Simulation summary

[CHGNet 0.3.0+D3(BJ) (machine-learned potential)] MoW₃S₃Se₅ (P3m1), -3.6% (0001) biaxial strain: volume = 18.1 Å³ per atom
[revPBE] AlY₂BN₄ (Cm): calculated band gap = 1.88 eV
[WC] GaIn₃ (Cmmm) (remark: without LO-TO splitting): ω_max(Γ) = 126 cm^-1
[LDA] Sn₂CdAs₂ (R3̄m): heat of formation = -0.07 eV per atom
[r²SCAN] NbHf₅C₆ (C2/m): shortest C nearest-neighbour distance = 2.268 Å, maximum distance from C to its first-shell neighbors = 2.332 Å
[GGA-PBEsol] InGa2AlP4 (P-4m2), +4.5% uniaxial strain along [001]: softest optical mode frequency at q = 0 (negative if unstable) = 69.14 cm^-1
[r²SCAN] Pb₂SeTe (P4/mmm), ε_[110] = +1.5%, uniaxial: volume = 32.8 Å³ per atom
[GGA-PBEsol] Al₂InSc₂N₅ (Immm): maximum distance from N to its first-shell neighbors = 2.274 Å
[WC] AuInO (Cmme), -2.25% (001) biaxial strain: calculated band gap = 0.00 eV
[GGA-PBE] Sn₂AsBr (Pmn2₁): calculated minimum direct energy gap = 0.723 eV
[rVV10] Bi₅AsSe₃Te₃ (P3m1) (remark: without LO-TO splitting): ω_max(Γ) = 171 cm^-1
[r²SCAN] sulvanite-type Cu3NbS4 (P-43m): bulk modulus K = 42 GPa